A (001)-oriented surface of cubic MgS₂ (space group Pa3̄, no. 205) (t_film = 15.2 Å) was studied in DFT-PBEsol, where its conduction band minimum below the vacuum level equals 3.33 eV.

An atomically thin sheet of monoclinic V₂Sn₃S₁₀ (space group C2/m, no. 12) (number of layers: 2) was studied in rVV10, where its conduction band minimum below the vacuum level equals 6.18 eV.

Within DFT-r2SCAN, a (100)-oriented surface of orthorhombic ordered Ga₀.₂Al₀.₈P₀.₈As₀.₂ (space group Imm2, no. 44) (t_film = 3.9 Å) is found to have a conduction band minimum below the vacuum level of 3.62 eV.

A (112̄0)-oriented surface of trigonal Pb₂SnSeTe₂ (space group P3m1, no. 156) (t_film = 8.9 Å) was studied in HISS+SOC, where its conduction band minimum below the vacuum level equals 3.94 eV.

Within DFT-HSE06, a (101)-oriented surface of tetragonal LiCl (space group P4₂/mnm, no. 136) (t_film = 10.1 Å) is found to have a conduction band minimum below the vacuum level of 1.42 eV.

The (10-11) surface of SrO (space group P63/mmc) (6.0 Å film) was studied in DFT-r2SCAN, where its conduction band minimum below the vacuum level equals 2.56 eV. Experimentally, SrO (Fm-3m) has an electron affinity of 1 eV.

Within DFT-HSE06, a (112̄0)-oriented surface of rhombohedral ordered Cs₀.₂₅Rb₀.₇₅Au (space group R3̄m, no. 166) (t_film = 11.5 Å) is found to have a conduction band minimum below the vacuum level of 2.36 eV.

A (110)-oriented surface of orthorhombic Bi₃InSe₆ (space group Cmc2₁, no. 36) (t_film = 8.9 Å) was studied in r2SCAN+D3(BJ)-ATM, where its conduction band minimum below the vacuum level equals 4.50 eV.

Within MS-B86bl, a (010)-oriented surface of monoclinic ordered In₀.₂Al₀.₈As₀.₆Sb₀.₄ (space group Cm, no. 8) (t_film = 6.3 Å) is found to have a conduction band minimum below the vacuum level of 4.76 eV.

Within PBEsol+D3(BJ), a (100)-oriented surface of monoclinic AgPb₂ClBr₄ (space group C2/m, no. 12) (t_film = 11.9 Å) is found to have a conduction band minimum below the vacuum level of 4.46 eV.

A (112̄0)-oriented surface of rhombohedral KPF₆ (space group R3̄, no. 148) (t_film = 14.6 Å) was studied in vdW-DF-cx, where its conduction band minimum below the vacuum level equals 1.26 eV.

Within r2SCAN+SOC, a (010)-oriented surface of monoclinic Mg₂GaGe (space group P2₁/m, no. 11) (t_film = 4.0 Å) is found to have a conduction band minimum below the vacuum level of 3.87 eV.